| Crystal | Symmetry | Method | ΔHf [eV per atom] | experiment |
|---|---|---|---|---|
| rock-salt LiCl | Fm-3m | PBE+D4 | -2.0 | formation enthalpy -408 kJ/mol (cubic) |